First-principles data

When tetragonal LaOCl (P4/nmm) (+4.5% biaxial strain in the (100) plane, other dimensions held) is calculated with LAK, the strain energy Es is 36.34 meV per atom and the average of the two in-plane principal stresses (tension taken as positive) is 5.808 GPa. When gamma-Ca2SiO4 (Pnma, orthorhombic) (+2% biaxial strain in the (100) plane) is calculated with PBEsol, the strain energy Es is 5.434 meV per atom and the average of the two in-plane principal stresses (tension taken as positive) is 3.312 GPa. We ran CHGNet 0.3.0 (machine-learned potential) on rhombohedral NbKO3 (+2% uniaxial strain along [11-20], other dimensions held) and found that its strain energy Es is 2.637 meV per atom and its uniaxial stress σ (positive in tension) is 3.091 GPa. We ran MACE-MPA-0 (machine-learned potential) on In4PAs2Sb (Pm, monoclinic) (-3% uniaxial strain along [010]) and found that its strain energy Es is 4.816 meV per atom and its uniaxial stress σ (positive in tension) is -1.695 GPa. We ran MACE-MPA-0 (machine-learned potential) on quartz-type BPO4 (+2% biaxial strain in the (0001) plane) and found that its strain energy Es is 3.906 meV per atom and its average of the two in-plane principal stresses (tension taken as positive) is 2.987 GPa. We ran PET-OMat-S (machine-learned potential) on SnSi3Ge4 (Cm, monoclinic) (+1.5% biaxial strain in the (100) plane, other dimensions held) and found that its strain energy Es is 5.062 meV per atom and its average of the two in-plane principal stresses (tension taken as positive) is 2.213 GPa. When Cu2TlSe2 (I4/mmm) (+1.5% uniaxial strain along [100]) is calculated with PET-OMat-S (machine-learned potential), the strain energy Es is 0.753 meV per atom and the uniaxial stress σ (positive in tension) is 0.749 GPa. When Ni2Pt3Fe (P2/m, monoclinic) (-1.6% biaxial strain in the (001) plane) is calculated with EAM (force field), the strain energy Es is 5.885 meV per atom and the average of the two in-plane principal stresses (tension taken as positive) is -4.674 GPa.